Calculated properties

[r²SCAN+rVV10] CsI7Br12 [P-1]: energy above the convex hull = 70 meV/atom, cohesive energy E_c = 1.64 eV per atom, crystal density = 3.96 g/cm^3, E_form (SOC) = -0.213 eV per atom
[r²SCAN] Sr2PtAgAl4 [Amm2]: Re(ε) at 633 nm = -3.3, imaginary relative permittivity (2nk) at 633 nm = 9.9